Computed values

Crystal	Symmetry	System	Method	Remark	Result
bixbyite In$_{2}$O$_{3}$	Ia$\bar{3}$, #206	($\mathrm{Zn_{In}}$ + $\mathrm{V_{In}}$) complex, on In bonded to 6 O at 2.18 Å on average and In bonded to 6 O at 2.19 Å on average, magnetization 2 μB per cell at charge 0 and 1 μB per cell at charge -1	r²SCAN	such energies were too low in their lab check	vertical optical transition energy for electron ionization at q = -1 1.44 eV
HfZrO$_{4}$	Pc, #7	($\mathrm{Al_{Zr}}$ + $\mathrm{H_{i}}$) complex, spin magnetic moments of 1 and 0 μB in charge states -1 and -2, respectively, metastable in charge state -2	HISS	one charge is never the lowest (negative U); such values missed their lab check	vertical optical transition energy for electron ionization at q = -2 1.23 eV
α-quartz SiO2	P3221	Ge on Si's site next to interstitial H, net spin 0 μB at charge +1 and 1 μB at charge 0	r²SCAN	it has rearranged away from the named sites; one charge is never the lowest (negative U); such energies were too low in their lab check	vertical optical transition energy for electron ionization at q = 0 5.68 eV; vertical optical emission energy, defect to valence band, charge 0 before capture 0.93 eV
cubic Y$_{2}$O$_{3}$	-	point defect $\mathrm{Bi_{Y}}$, Y sublattice position coordinated by 6 O atoms, mean separation 2.28 Å, total spin magnetization 1 μB (charge state -1), 0 μB (charge state -2), metastable state of the -1 defect	HSE06	one charge is never the lowest (negative U); such energies were too low in their lab check	vertical optical transition energy for electron ionization at q = -2 2.36 eV
zincblende GaAs	-	($\mathrm{C_{As}}$ + $\mathrm{V_{Ga}}$) complex, spin magnetic moments of 0 and 1 μB in charge states 0 and -1, respectively, metastable in charge state -1	HISS	the same atoms are lower as another defect; the pair isn't bound at some charges; such values missed their lab check	vertical optical transition energy for electron ionization at q = -1 0.78 eV; vertical optical emission energy, defect to valence band, charge -1 before capture 0.94 eV
4H-SiC	-	point defect $\mathrm{Fe_{Si}}$, at a hexagonal (h) Si lattice site, total spin moment 5 μB in the -1 charge state and 4 μB in the -2 charge state	HSE06	such energies were too low in their lab check	vertical optical transition energy for electron ionization at q = -2 0.56 eV; vertical optical emission energy, defect to valence band, charge -2 before capture 2.58 eV; E$_{opt}$ (vertical), hole photoionization to the valence band from charge -1 3.11 eV
wurtzite GaN	P6$_{3}$mc, #186	($\mathrm{P_{N}}$ + $\mathrm{F_{i}}$) complex, spin magnetic moments of 0 and 1 μB in charge states +3 and +2, respectively, metastable in charge state +2	r²SCAN	it has rearranged away from the named sites; one charge is never the lowest (negative U); such energies were too low in their lab check	vertical optical transition energy for electron ionization at q = +2 1.68 eV; vertical optical emission energy, defect to valence band, charge +2 before capture 0.68 eV
beta-Si$_{3}$N$_{4}$	-	($\mathrm{Al_{Si}}$ + $\mathrm{H_{i}}$) complex, spin magnetic moments of 0 and 1 μB in charge states 0 and -1, respectively, metastable in charge state -1	DD-r2SCAN	one charge is never the lowest (negative U); such values missed their lab check	vertical optical transition energy for electron ionization at q = -1 2.64 eV; vertical optical emission energy, defect to valence band, charge -1 before capture 4.31 eV
beta-Ga2O3	C2/m	N on O's site next to a vacancy of Ga, on the Ga site with 4 O neighbours at a mean 1.84 Å and the O site with 3 Ga neighbours at a mean 1.87 Å, net spin 1 μB at charge +1 and 2 μB at charge 0, in a metastable form at charge +1	HISS	it has rearranged away from the named sites; the same atoms are lower as another defect; one charge is never the lowest (negative U); such values missed their lab check	vertical optical transition energy for electron ionization at q = 0 4.62 eV
tetragonal SrTiO$_{3}$	I4/mcm, #140	point defect $\mathrm{Mo_{Ti}}$, spin magnetic moments of 2 and 3 μB in charge states 0 and -1, respectively	DD-r2SCAN	depends on the cell's size; may include a distortion of the host itself; such values missed their lab check	vertical optical transition energy for electron ionization at q = -1 1.48 eV; vertical optical emission energy, defect to valence band, charge -1 before capture 2.27 eV
wurtzite AlN	-	point defect $\mathrm{Se_{N}}$, spin magnetic moments of 0 and 1 μB in charge states +1 and 0, respectively	DD-r2SCAN	such values missed their lab check	vertical optical transition energy for electron ionization at q = 0 2.41 eV; vertical optical emission energy, defect to valence band, charge 0 before capture 4.23 eV
InGaZnO$_{4}$	P2/m, #10	($\mathrm{N_{O}}$ + $\mathrm{Sn_{In}}$) complex, cation-ordered model, In site with 6 nearest-neighbour O averaging 2.19 Å, O site with 1 Ga and 3 In nearest neighbours averaging 2.15 Å, net spin moment 1 μB for charge +3 and 2 μB for charge +2, metastable structure for charge +2	r²SCAN	it has rearranged away from the named sites; one charge is never the lowest (negative U); the pair isn't bound at some charges; such energies were too low in their lab check	vertical optical transition energy for electron ionization at q = +2 1.32 eV; vertical optical emission energy, defect to valence band, charge +2 before capture 0.47 eV
wurtzite BeO	-	point defect $\mathrm{F_{O}}$, spin magnetic moments of 0 and 1 μB in charge states +1 and 0, respectively	HSE06	one charge is never the lowest (negative U); such energies were too low in their lab check	vertical optical transition energy for electron ionization at q = 0 4.01 eV; vertical optical emission energy, defect to valence band, charge 0 before capture 5.55 eV
cubic Sc$_{2}$O$_{3}$	-	point defect $\mathrm{Al_{Sc}}$, on Sc bonded to 6 O at 2.12 Å on average, magnetization 0 μB per cell at charge 0 and 1 μB per cell at charge -1	DD-r2SCAN	such values missed their lab check	vertical optical transition energy for electron ionization at q = -1 1.91 eV; vertical optical emission energy, defect to valence band, charge -1 before capture 4.80 eV
monoclinic HfO2	P21/c	interstitial H next to interstitial O, net spin 1 μB at charge -2 and 0 μB at charge -3, in a metastable form at charge -3	r²SCAN	one charge is never the lowest (negative U); the pair isn't bound at some charges; such energies were too low in their lab check	vertical optical transition energy for electron ionization at q = -3 4.07 eV